Computed values

| Formula | System | Theory | Remark | Result |
|---|---|---|---|---|
| mono-H-terminated Si(111), one H per top-layer Si | etch step (*Si)SiH2Cl + H2O(g) → *SiH + SiH2Cl(OH)(g) (H2O breaking the last Si-Si back bond), lateral cell area of 1.15 nm² | transition-state theory on HSE06-D3(BJ)//r²SCAN+rVV10 | r2SCAN+rVV10 missed its lab check on barriers | log10(rate/s⁻¹) per free site, from the gas at 1 Torr and 25 °C -17.7; log10(rate/s⁻¹) per free site, from the gas at 1 Torr and 250 °C -9.1; log10(rate/s⁻¹) per free site, from the gas at 1 Torr and 600 °C -4.4; log10 of the rate constant (s⁻¹) from the adsorbed state at 25 °C -11.2; log10 of the rate constant (s⁻¹) from the adsorbed state at 250 °C -1.7 |
| amorphous SiO2 (1.4 free OH per nm²) | ligand transfer O* + SOCl2 → O-SOCl* + Cl*, which hands Cl to a top Si atom (originally bonded to 4 O), lateral cell area of 1.45 nm² | transition-state theory on HSE06-D3(BJ)//r²SCAN+rVV10 | not checked against measurements; one patch of a glass that a learned potential made; the barrier may be largely the molecule's release from another site; the site is in a strained three-membered ring; the surface is metastable, as it has a lower form | log10(rate/s⁻¹) per free site, from the gas at 1 Torr and 150 °C -12.0; log10(rate/s⁻¹) per free site, from the gas at 1 Torr and 250 °C -9.6; log10(rate/s⁻¹) per free site, from the gas at 1 Torr and 350 °C -8.0; log10 of the rate constant (s⁻¹) from the adsorbed state at 150 °C -7.9; log10 of the rate constant (s⁻¹) from the adsorbed state at 250 °C -3.9; log10 of the rate constant (s⁻¹) from the adsorbed state at 350 °C -1.1 |